## cassiterite (tin dioxide), pair made of a vacancy on the Sn sublattice and a F-on-O substitution
HSE06 results
remark: the host may rearrange around F_O–v_Sn(0); F_O–v_Sn can rearrange into a lower defect
(2−/0) CTL above the VBM: 1.95 eV
(2−/0) CTL below the CBM: 0.89 eV

## ZrSiO4 [I41/amd], vacancy of Si next to interstitial H
HSE06 results
remark: v_Si can rearrange into a lower defect
E_bind (Fermi level in the middle of the gap, energy released on pairing): 3.61 eV
E_bind (Fermi level at the host's own trapped electron's level, energy released on pairing): 0.32 eV

## monoclinic HfO2 [P21/c], Nb on Hf's site next to a vacancy of O
HSE06 results
E_bind (Fermi level at the host's own trapped hole's level, energy released on pairing): -0.35 eV
E_bind (Fermi level in the middle of the gap, energy released on pairing): -0.35 eV
E_bind (Fermi level at the conduction band minimum, energy released on pairing): 0.60 eV
E_bind (neutral pair from neutral constituents, energy released on pairing): 0.62 eV

## GdBiO3 (010) surface [Cm, #8], Gd termination above 2 O, from the bulk band edges
HSE06 results
ionization potential: 4.87 eV